DFT results

According to r2SCAN+rVV10, initially bare tetragonal SrTiO3(001), SrO-ended, after replacing 5.0 O per nm² by S (surface area of 1.21 nm² per cell) (remark: from a provisional projection) has a S–Ti ICOHP averaged over added S coordinated to 4 Sr and 1 Ti of -2.62 eV, an average ICOBI bond order of the S–Ti bonds of added S bonded to 4 Sr and 1 Ti of 0.58, a mean Sr–S ICOHP for added S bonded to 4 Sr and 1 Ti of -1.13 eV and an ICOBI S–Sr bond order averaged over added S with 4 Sr and 1 Ti neighbors of 0.17.